Simulation summary

LDA (VWN) gives gold difluoride (AuF2) (#64) (+2% uniaxial strain along [001], other dimensions held) a DOS within ~0.2 eV of EF of 0.476 states/eV per atom.
LDA gives MoCoRh5Ga (#47) (remark: doubtful: it includes the strain energy of another functional's geometry) a mixing enthalpy with respect to P4/mmm MoRh6Ga and P4/mmm MoCo6Ga of 12.12 meV per atom.
HSE06 predicts that Ca2Cu2NAs (P-6m2) (remark: without LO-TO splitting) has a highest Γ-point phonon frequency of 299 cm^-1.
TASK predicts that KTaAs2 (#122) has a theoretical Eg (direct) of 1.169 eV.
PBEsol+DMFT gives Cs2PbMnBr6 (#164) a largest persistent d-electron local moment in the paramagnet of 4.874 Bohr magnetons and a maximum equal-time d-shell moment of 4.887 Bohr magnetons.
HSE06 gives Zr2InN (#166) a formation energy per atom of -1.15 eV atom⁻¹.
vdW-DF2 gives LuAlCO (#186) a mean atomic volume of 13.5 Å³ per atom.
LDA gives WVTe4 (#160) a largest on-site spin moment of 1.024 Bohr magnetons.
r2SCAN gives MgHgTe2 (P-4m2) a highest Γ-point phonon frequency of the simulation cell of 253.2 cm^-1 and a mixing enthalpy with respect to F-43m HgTe and F-43m MgTe of 13.22 meV per atom.
r²SCAN+SOC gives Mo4W3Al (#47) a mean atomic volume of 15.6 Å³ per atom.
GFN1-xTB (tight binding) predicts that anatase TiO2 (I41/amd) (-2% biaxial strain in the (100) plane) has a strain energy per atom of 3.539 meV per atom and a half-trace of the in-plane stress tensor (compression negative) of -3.103 GPa.
PBEsol gives ordered LiIn0.5Al0.5Se0.5S1.5 (#1) a formation energy per atom of -1.08 eV atom⁻¹.
PET-OMat-S (machine-learned potential) gives YPt5Al2 (#139) a compression modulus of 170 GPa.
MS-PBEl gives CaYPd6Au4 (#71) a formation energy per atom of -0.53 eV atom⁻¹.
HLE17 predicts that Cu2MoBr6 (#148) has a net magnetization of 0.22 μB per atom.
As measured, unstrained MnB2 (AlB2 type, P6/mmm) has a saturation moment per atom of 0.0833 μB (bulk magnetic measurements). AM05 gives MnB2 (P63/mmc) (on the lattice of WB2) a net magnetization of 0.66 μB per atom.